Within PBEsol, a (1 0 0) slab of MnZn2N3 [Cmc2_1, #36] (9.4 Å film) (remark: not the ground state) is found to have a density of electronic states g(E) within roughly 0.2 eV on either side of the Fermi level of 0.296 states/eV per atom, a spin polarisation in the vicinity of the Fermi level of -26.02 % and a largest single-site spin moment (m_max) of 1.356 μB.

Within HSE06, Nb2Co [I4/mcm, #140] is found to have a density of electronic states g(E) within roughly 0.2 eV on either side of the Fermi level of 0.631 states/eV per atom.

Ru2Ir3Zn [P4/mmm, #123] was studied in LDA (VWN), where its density of electronic states g(E) within roughly 0.2 eV on either side of the Fermi level equals 0.727 states/eV per atom.

Hf2FeIn [P4/mmm, #123] was studied in HISS, where its density of electronic states g(E) within roughly 0.2 eV on either side of the Fermi level equals 0.460 states/eV per atom.

A (10-10) slab of HfCrP [P-62m, #189] (22.7 Å film) was studied in r2SCAN, where its density of electronic states g(E) within roughly 0.2 eV on either side of the Fermi level equals 0.455 states/eV per atom, its spin polarisation in the vicinity of the Fermi level equals -50.94 % and its largest single-site spin moment (m_max) equals 2.844 μB.

Within optPBE-vdW, a (11-20) slab of Mg2PtAl [P6_3/mmc, #194] (10.9 Å film) is found to have a density of electronic states g(E) within roughly 0.2 eV on either side of the Fermi level of 0.462 states/eV per atom.

A thin (11-20)-oriented layer of LaAuCu2 (about 9 Å thick (on the ordered crystal's own axes)) was studied in PBEsol, where its density of electronic states g(E) within roughly 0.2 eV on either side of the Fermi level equals 0.608 states/eV per atom.

Within PBEsol, a (111) film of Y2Ni6B (about 9 Å thick (on the ordered crystal's own axes)) is found to have a density of electronic states g(E) within roughly 0.2 eV on either side of the Fermi level of 0.525 states/eV per atom.

LaYAgCu [P4mm, #99] was studied in HSE06, where its density of electronic states g(E) within roughly 0.2 eV on either side of the Fermi level equals 0.623 states/eV per atom.

A (1 0 0) slab of Nb4W5 [I4/mmm, #139] (19.2 Å film) was studied in PBEsol, where its density of electronic states g(E) within roughly 0.2 eV on either side of the Fermi level equals 0.732 states/eV per atom.

A (1 0 0) slab of YTe2 [P4/nmm, #129] (6.6 Å film) was studied in optPBE-vdW, where its density of electronic states g(E) within roughly 0.2 eV on either side of the Fermi level equals 0.799 states/eV per atom.

A (0 0 1) slab of HfZrBi [Pnma, #62] (14.2 Å film) was studied in BLYP, where its density of electronic states g(E) within roughly 0.2 eV on either side of the Fermi level equals 0.938 states/eV per atom.

LaNiSnSi [Cmcm] was studied in r2SCAN, where its density of electronic states g(E) within roughly 0.2 eV on either side of the Fermi level equals 0.398 states/eV per atom.

A thin (110)-oriented layer of Ir4Rh4Ni (about 11 Å thick (on the ordered crystal's own axes), with Zn for the outermost Ir) was studied in HSE06, where its density of electronic states g(E) within roughly 0.2 eV on either side of the Fermi level equals 0.870 states/eV per atom.

Within r2SCAN, a (0 0 1) slab of Ir2In5 [C2/c, #15] (3.8 Å film) is found to have a density of electronic states g(E) within roughly 0.2 eV on either side of the Fermi level of 0.572 states/eV per atom.

Fe2Co2Al [R-3m, #166] was studied in PBEsol+SOC, where its density of electronic states g(E) within roughly 0.2 eV on either side of the Fermi level equals 0.558 states/eV per atom, its largest single-site spin moment (m_max) equals 2.394 μB and its maximum magnitude of the site-projected orbital moment equals 0.052 μB.